{"compound": "4H-Ge", "system": "neutral vacancy (site 1 of 2), 32-atom cell", "method": "DFT (PBE)", "average outward displacement of the defect's nearest neighbors [angstrom]": -0.240, "max. displacement of host atoms [angstrom]": 0.394}
{"compound": "tetragonal Al1 As1 Ge1 Se1", "space_group": "P4/mmm, no. 123", "system": "neutral Ge monovacancy, 32-atom cell", "method": "DFT (PBE)", "average outward displacement of the defect's nearest neighbors [angstrom]": 0.027, "max. displacement of host atoms [angstrom]": 0.168}
{"compound": "ScRuB", "space_group": "P31m", "system": "neutral B vacancy (9-fold site), 27-atom cell", "method": "DFT (PBEsol)", "average outward displacement of the defect's nearest neighbors [angstrom]": 0.031, "max. displacement of host atoms [angstrom]": 0.066}
{"compound": "tetragonal ordered CdSi0.5Ge0.5As2", "space_group": "I-4, no. 82", "system": "neutral As on the Cd site (site 1 of 2), 32-atom cell", "method": "r2SCAN meta-GGA", "average outward displacement of the defect's nearest neighbors [angstrom]": -0.040, "max. displacement of host atoms [angstrom]": 0.056}